Simulation summary

[r2SCAN+rVV10] Rh(111) with 6.0 Cl per nm² on its terrace, etch step *RhCl + *Cl → RhCl2(g) (the Rh is an adatom, and takes Cl from the terrace), 0.99 nm² cell (remark: not checked against measurements; another form of the site takes a further ligand with no barrier; other bonds change too; r2SCAN+rVV10's magnetism here may be an artefact; the open-shell product is less sure): energy change of reaction through to fully separated products = 3.08 eV
[r²SCAN] amorphous InGaZnO4 (cooled at 270 K/ps), O atom (bonded to 1 In, 1 Ga and 2 Zn; 3.71 Å from the defect) at interstitial H (charge -1; as a hydroxyl; nearest metals Ga at 2.3 Å, Ga at 2.6 Å, In at 2.9 Å, Ga at 2.9 Å and Zn at 3.0 Å) (remark: such values missed their lab check; a learned potential made the glass; metals trap two of the electrons, and in HSE06 such forms are almost never as stable as charge +1; includes a lasting rearrangement of the glass): C_Q(¹⁷O) = 3.28 MHz, quadrupolar asymmetry parameter ηQ = 0.52
[DLPNO-CCSD(T)/CBS//B3LYP-D4 plus ωB97M-V/SMD solvation] aqueous cleavage of the Si-H bond of Si(BH3⁻)(SiH3)(OH)-H (a cluster model of silicon with boron) by OH⁻, 3 additional explicit H₂O, etchant at 1 mol L⁻¹, associative reaction path (remark: this method missed its lab check; continuum solvation is poor at so high a charge): Gibbs energy of activation at 25 °C taken as the largest increase from the reactants or any preceding minimum = 85.5 kJ mol⁻¹, decadic logarithm of the Eyring–Polanyi rate per bond in s⁻¹ at 25 °C with etchant at 1 mol dm⁻³ = -2.2
[r²SCAN] interstitial Mo in Si-rich a-SiN:H (13 at.% H), charge state q = 0, lowest-energy site per supercell, averaged over supercells (remark: this method missed its lab check; the glass is a bond-switching model): NN distance around Mo = 1.79 Å
[r2SCAN+rVV10] OH-terminated amorphous HfO₂ (6.7 OH nm⁻²), Cl atom (bonded to Hf; accepting an H bond from O; one of 3 alike) of intact adsorbed HfCl4, coverage 0.84 × 10¹⁴ cm⁻² (remark: one small patch, and a learned potential made the glass): internuclear distance of the chlorine-hafnium bond = 2.42 Å, r(H···A) as hydrogen-bond acceptor from O–H = 2.24 Å, height relative to the topmost heavy atom of the surface before adsorption = 0.6 Å
[harmonic transition-state theory on optB88-vdW//rev-vdW-DF2] breakup of surface-bound H₂ into 2 adsorbed H on Al₃Ta(110) terminated by Al (remark: the same calculation in rev-vdW-DF2 missed its lab check on barriers): log10(k1/s⁻¹), forward step, T = 200 °C = -0.1, log10(k1/s⁻¹), forward step, T = 300 °C = 1.6, log10(k1/s⁻¹), forward step, T = 400 °C = 2.8, log10(k_rev/s⁻¹) at 300 °C, per site at unit coverages = 5.9, log10 of the reactive sticking coefficient at 300 °C = -9.8
[ωB97M-V//ωB97X-D3(BJ)] gaseous InMe(AsH3), name: (arsine)(methyl)indium: C 2p contribution to the hole orbital after ionisation without geometry relaxation = 34 %, In 5s contribution to the hole orbital after ionisation without geometry relaxation = 30 %, In 5p contribution to the hole orbital after ionisation without geometry relaxation = 24 %, portion of the vertically ionised orbital falling outside the shells occupied in the free atoms = 5 %, rms radius of the hole orbital for vertical ionization = 2.0 Å
[RPBE-D3//r2SCAN+rVV10] TiCp2Cl2 adsorbed on α-cristobalite SiO2(101) with 4.9 single silanols per nm², molecular adsorbate, areal density 0.61 nm⁻² (remark: the same calculation in r2SCAN+rVV10 missed its lab check): adsorption energy (negative if bound) = -0.80 eV
[HSE06-D3(BJ)//r2SCAN+rVV10] α-AlF₃(011̄2) at its fivefold-coordinated site, reaction Al(py)* + pyridine(g) → Al(py)2* (py = pyridine) at a top Al atom (originally bonded to 5 F), surface area of 1.92 nm² per cell (remark: not checked against measurements; a state may be metastable): reaction energy of the ligand uptake step = 0.79 eV
[r2SCAN+rVV10] benzotriazole adsorbed on amorphous Si2N2O with 1.7 NH2, 3.4 OH and 3.4 NH per nm², coverage 0.85 per nm², intact (remark: one small patch, and a learned potential made the glass; the surface is metastable, as it has a lower form): surface preparation energy (distortion to the adsorption geometry) = 0.13 eV, distortion energy of the adsorbate, E_dist,ads = 0.05 eV, adsorbate-surface interaction energy E_int at the adsorbed geometry = -1.25 eV, change in nonlocal dispersion energy on adsorption = -0.41 eV
[r²SCAN] amorphous In-Ga-Zn oxide (In:Ga:Zn = 1:1:2), O atom (bonded to 3 In and 1 Zn; 2.64 Å from the defect) at interstitial H (charge -1; as a hydroxyl; nearest metals Ga at 2.3 Å, Zn at 2.4 Å, Zn at 2.5 Å, Ga at 2.6 Å and In at 2.8 Å) (remark: not checked against measurements; a learned potential made the glass; metals trap two of the electrons, and in HSE06 such forms are almost never as stable as charge +1; includes a lasting rearrangement of the glass; without the cell's charged background, about 0.2 eV higher per unit of positive charge; with the core hole its sign may differ): initial-state O 1s core-level binding energy shift relative to the O average in the defect-free film = -0.38 eV, ΔEB(O 1s, initial state) with respect to the same site in the defect-free cell = -0.17 eV
[ωB97M-V/C-PCM//B3LYP-D4] Al silicate Si-O scission by F⁻(aq) (cluster model Si(OH)₃-OAl(OH)₂(H₂O)), 3 additional explicit H₂O, etchant at 1 mol L⁻¹, associative reaction path (remark: this method missed its lab check; includes the metal's uptake of water; the metal may hold too few waters; forms with a further bridge, which can be much lower, were left out): G_rel of the reactant complex (RC) at 25 °C, with the infinitely separated reactants set to zero = -26.6 kJ mol⁻¹, first transition-state free energy referenced to the reactants at infinite separation (silicon–fluorine bond formation, 25 °C) = 40.7 kJ mol⁻¹, free energy ΔG of the reaction intermediate referenced to infinitely separated reactants (adduct, 25 °C) = -11.5 kJ mol⁻¹, G_rel(TS2) at 25 °C (Si–O bond rupture, isolated reactants = 0) = -6.0 kJ mol⁻¹, ΔG(separated reactants → product complex) at 25 °C = -26.7 kJ mol⁻¹